DFT results

lithium niobium oxide (LiNbO₃) in R3c, LiNbO₃-type phase, compressed in the [0001] direction under uniaxial stress conditions | r²SCAN (remark: past the first instability in r2SCAN) | energy increase ΔE over the unstrained state at 27% compressive strain: 550.5 meV per atom | energy increase ΔE over the unstrained state at 28% compressive strain: 589.8 meV per atom | energy increase ΔE over the unstrained state at 28.5% compressive strain: 609.6 meV per atom | energy increase ΔE over the unstrained state at 29% compressive strain: 629.7 meV per atom | energy increase ΔE over the unstrained state at 29.5% compressive strain: 649.9 meV per atom | energy increase ΔE over the unstrained state at 30% compressive strain: 670.3 meV per atom